Calculated properties

rock-salt titanium monocarbide, +1% uniaxial strain along [110], other dimensions held
functional: DFT (r2SCAN)
mean distance to the nearest neighbour: 2.167 Å
shortest distance from C to its first shell of neighbours: 2.167 Å
longest distance from C to its first shell of neighbours: 2.177 Å

AsAuCs2 (Cmcm, no. 63), on the lattice of Cs2AuSb
functional: DFT (r2SCAN)
mean distance to the nearest neighbour: 3.128 Å
mean distance from the As site to its 2 nearest neighbours: 2.511 Å

CrMo3V8 (C2/m, no. 12), +1.5% biaxial strain in the (100) plane, other dimensions held
functional: DFT (r2SCAN)
mean distance to the nearest neighbour: 2.576 Å
shortest distance from V to its first shell of neighbours: 2.550 Å
longest distance from V to its first shell of neighbours: 3.112 Å

AuCeOS (Cmme, no. 67), +1.8% shear strain between [010] and [001]
functional: DFT-PBEsol
mean distance to the nearest neighbour: 2.370 Å
shortest distance from Au to its first shell of neighbours: 2.416 Å
longest distance from Au to its first shell of neighbours: 2.416 Å

AgCNSe (Pnnm), on the lattice of AgCNS
functional: DFT (r2SCAN)
mean distance to the nearest neighbour: 1.571 Å
mean distance from the Se site to its first shell of neighbours: 1.800 Å

zinc(II) selenide (ZnSe) (P63mc, no. 186), -2.4% uniaxial strain along [11-20], other dimensions held
functional: DFT-PBEsol
mean distance to the nearest neighbour: 2.417 Å
shortest distance from Se to its first shell of neighbours: 2.416 Å
longest distance from Se to its first shell of neighbours: 2.429 Å

In2Ni3Te2 (C2/m, no. 12), on the lattice of Ni3Bi2Te2
functional: DFT (r2SCAN)
mean distance to the nearest neighbour: 2.579 Å
mean distance from the In site to its 5 nearest neighbours: 2.747 Å

Al9N2Y3 (P-3m1, no. 164), on the lattice of Al9In3N2
functional: DFT (r2SCAN)
mean distance to the nearest neighbour: 2.417 Å
mean distance from the Y site to its first shell of neighbours: 2.918 Å

layered perovskite MoO4Sr2, +2.4% shear strain between [110] and [001]
functional: DFT (r2SCAN)
mean distance to the nearest neighbour: 2.135 Å
shortest distance from O to its first shell of neighbours: 1.949 Å
longest distance from O to its first shell of neighbours: 2.114 Å

Fe4PtNi (Cmmm), +1.6% biaxial strain in the (001) plane, other dimensions held
functional: DFT-PBEsol
mean distance to the nearest neighbour: 2.537 Å
shortest distance from Ni to its first shell of neighbours: 2.537 Å
longest distance from Ni to its first shell of neighbours: 2.624 Å

wurtzite indium(III) antimonide, +2.4% uniaxial strain along [0001], other dimensions held
functional: DFT (r2SCAN)
mean distance to the nearest neighbour: 2.854 Å
shortest distance from In to its first shell of neighbours: 2.854 Å
longest distance from In to its first shell of neighbours: 2.888 Å

ordered Mg0.5Hg0.25Zn0.25S (Cm, no. 8), +3% biaxial strain in the (010) plane, other dimensions held
functional: hybrid DFT (HSE06)
mean distance to the nearest neighbour: 2.460 Å
shortest distance from Zn to its first shell of neighbours: 2.405 Å
longest distance from Zn to its first shell of neighbours: 2.422 Å